Computed values

a single Mo adatom on Cu(111) with Au in a quarter of its top layer by r2SCAN+rVV10 (remark: the added element's arrangement is assumed) => d_min(adatom–Cu) at the saddle point of the lowest-energy hopping path 2.42 Å, saddle-point height over the outermost atom of the clean surface, lowest-energy hopping path 1.89 Å, Bader charge at the transition state of the lowest-barrier hop 0.55 e, unsigned Hirshfeld spin moment of the adatom in the transition state for the easiest hop 4.26 μB